Computed values

PoO2 (space group Fm-3m)
functional: SOGGA
remark: without LO-TO splitting
maximum zone-center phonon frequency (no LO-TO splitting): 458 1/cm